Relaxed structures from a DFT study of AlH(CH3) adsorbed on Al/Ru-terminated RuAl(110)

They can include metastable forms and reference structures, such as a clean host or a free molecule. Learned potentials proposed many of the starting structures, and made any amorphous part.

A slab (Al33CH4Ru32), relaxed in rev-vdW-DF2 with the first 32 atoms held:
70
Lattice="10.3674 0 0 -3.4558 9.7744 0 0 0 25" pbc="T T F"
Ru 0.864 1.222 6
Al 3.456 1.222 6
Ru 6.048 1.222 6
Al 8.639 1.222 6
Al 0 3.665 6
Ru 2.592 3.665 6
Al 5.184 3.665 6
Ru 7.776 3.665 6
Ru -0.864 6.109 6
Al 1.728 6.109 6
Ru 4.32 6.109 6
Al 6.912 6.109 6
Al -1.728 8.553 6
Ru 0.864 8.553 6
Al 3.456 8.553 6
Ru 6.048 8.553 6
Al 0 0 8.116
Ru 2.592 0 8.116
Al 5.184 0 8.116
Ru 7.776 0 8.116
Ru -0.864 2.444 8.116
Al 1.728 2.444 8.116
Ru 4.32 2.444 8.116
Al 6.912 2.444 8.116
Al -1.728 4.887 8.116
Ru 0.864 4.887 8.116
Al 3.456 4.887 8.116
Ru 6.048 4.887 8.116
Ru -2.592 7.331 8.116
Al 0 7.331 8.116
Ru 2.592 7.331 8.116
Al 5.184 7.331 8.116
Ru 0.856 1.222 10.212
Al 3.447 1.226 10.217
Ru 6.041 1.222 10.209
Al 8.633 1.213 10.218
Al -0.003 3.661 10.211
Ru 2.586 3.673 10.221
Al 5.187 3.665 10.204
Ru 7.779 3.658 10.212
Ru -0.855 6.106 10.221
Al 1.733 6.116 10.248
Ru 4.326 6.111 10.212
Al 6.918 6.103 10.217
Ru 6.05 8.547 10.209
Al -1.73 8.555 10.204
Ru 0.863 8.559 10.212
Al 3.462 8.562 10.177
Al 10.328 0.006 12.343
Al 6.93 2.409 12.343
Ru 9.493 2.429 12.296
Ru 4.336 2.462 12.294
Al 3.446 4.91 12.306
Ru 6.05 4.853 12.301
Al 0.024 7.329 12.306
Ru -2.581 7.352 12.294
Ru 2.64 7.399 12.347
Ru 4.279 9.717 12.299
Ru -0.897 9.765 12.301
Al 5.139 0.025 12.351
Al 1.743 2.434 12.352
Ru 0.823 4.829 12.427
Al 8.626 4.898 12.352
Al 5.222 7.297 12.351
H 0.601 4.514 14.053
Al 1.736 6.124 14.285
C 1.871 6.324 16.226
H 2.444 7.218 16.509
H 2.366 5.444 16.667
H 0.867 6.401 16.672

A slab (Al33CH4Ru32), relaxed in rev-vdW-DF2 with the first 32 atoms held:
70
Lattice="10.3674 0 0 -3.4558 9.7744 0 0 0 25" pbc="T T F"
Ru 0.864 1.222 6
Al 3.456 1.222 6
Ru 6.048 1.222 6
Al 8.639 1.222 6
Al 0 3.665 6
Ru 2.592 3.665 6
Al 5.184 3.665 6
Ru 7.776 3.665 6
Ru -0.864 6.109 6
Al 1.728 6.109 6
Ru 4.32 6.109 6
Al 6.912 6.109 6
Al -1.728 8.553 6
Ru 0.864 8.553 6
Al 3.456 8.553 6
Ru 6.048 8.553 6
Al 0 0 8.116
Ru 2.592 0 8.116
Al 5.184 0 8.116
Ru 7.776 0 8.116
Ru -0.864 2.444 8.116
Al 1.728 2.444 8.116
Ru 4.32 2.444 8.116
Al 6.912 2.444 8.116
Al -1.728 4.887 8.116
Ru 0.864 4.887 8.116
Al 3.456 4.887 8.116
Ru 6.048 4.887 8.116
Ru -2.592 7.331 8.116
Al 0 7.331 8.116
Ru 2.592 7.331 8.116
Al 5.184 7.331 8.116
Ru 0.87 1.221 10.209
Al 3.464 1.218 10.217
Ru 6.056 1.221 10.212
Al 8.646 1.23 10.218
Al -0.006 3.656 10.177
Ru 2.592 3.659 10.212
Al 5.185 3.663 10.204
Ru 7.773 3.671 10.209
Ru -0.87 6.107 10.212
Al 1.723 6.102 10.248
Ru 4.311 6.112 10.221
Al 6.905 6.116 10.217
Ru 0.869 8.545 10.221
Al -1.731 8.553 10.204
Al 3.459 8.557 10.211
Ru 6.044 8.56 10.212
Ru 7.786 0.014 12.296
Al 10.349 0.035 12.343
Al 6.951 2.438 12.343
Ru -0.823 2.501 12.299
Ru 4.353 2.453 12.301
Ru 0.816 4.819 12.347
Al 3.431 4.889 12.306
Ru 6.036 4.865 12.294
Al 0.01 7.308 12.306
Ru -2.594 7.365 12.301
Ru -0.88 9.756 12.294
Al 5.168 0.009 12.352
Al 1.772 2.418 12.351
Al 8.601 4.921 12.352
Al 5.197 7.32 12.352
Ru 2.633 7.389 12.427
H 2.854 7.704 14.053
Al 1.718 6.095 14.285
C 1.574 5.898 16.226
H 1.011 4.996 16.506
H 2.576 5.836 16.679
H 1.063 6.772 16.66
